DFT results

Compound & Symmetry & Method & Calculated minimum direct energy gap [eV] & Median photon energy hν for optical transitions [eV] \\
\hline
Ba2Bi2O5 & P21/c & HSE & 3.016 & 7.404 \\